DFT (PBEsol) gives the (010) surface plane of monoclinic Hf1 N4 Nb1 Ti2 (C2/m, no. 12) (7.6 Å thick layer) a near-Fermi-level density of states (DOS, window half-width ≈ 0.2 eV) of 0.583 states/eV per atom.
optB88-vdW predicts that the neutral point defect Os_As in filled skutterudite LaOs4As12 (34-atom simulation cell) has a near-Fermi-level density of states (DOS, window half-width ≈ 0.4 eV) of 0.217 states/eV per atom.
DFT (PBE) predicts that the (001) surface plane of rock-salt TiN (Fm-3m, no. 225) (8.5 Å thick layer) has an avg. NN distance rNN of 2.046 angstrom, a slab thickness between the outermost nuclei of 6.457 angstrom and a shortest interatomic distance of 1.973 angstrom.
DFT-LDA predicts that the (001) surface plane of MnP-type NiSi (8.3 Å thick layer) (remark: doubtful: it includes the strain energy of another functional's geometry) has a surface formation energy of 2.18 J/m^2.
AM05 predicts that the neutral point defect B_i in rutile-type RuO2 (24-atom simulation cell, Ru-rich chemical potentials) (remark: doubtful: it includes the strain energy of another functional's geometry) has a formation enthalpy of -1.51 eV.
DFT (PBEsol) gives the (100) surface plane of rutile VO2 (6.9 Å thick layer) (remark: doubtful: it includes the strain energy of another functional's geometry) a surface formation energy of 0.89 J/m^2.
r2SCAN meta-GGA gives the point defect P_Sn in trigonal ordered Sn0.25Ge0.75 (P3m1, no. 156) (x_P = 11.1%) a near-Fermi-level density of states (DOS, window half-width ≈ 0.4 eV) of 0.130 states/eV per atom.
DFT (PBEsol) gives the (010) surface of MnSbS2Br (C2/m) (5.7 Å film) an avg. NN distance rNN of 2.437 angstrom, a slab thickness between the outermost nuclei of 3.890 angstrom and a shortest interatomic distance of 2.358 angstrom.